DFT results

DFT (r2SCAN) gives Ta5Si3 in contact with Si(111), with interfacial P an energy per unit interface area of 1.20 J m⁻². r²SCAN+rVV10 with HSE06 band edges gives a bilayer with ZrSe3 on top of PdSe2 (remark: this method failed a lab check: barrier for holes) a valence band offset (bottom layer relative to the top layer) of -0.155 eV.